Simulation summary

YNiBi [Pnma] by r2SCAN meta-GGA -> net spin moment 0.00 μB per atom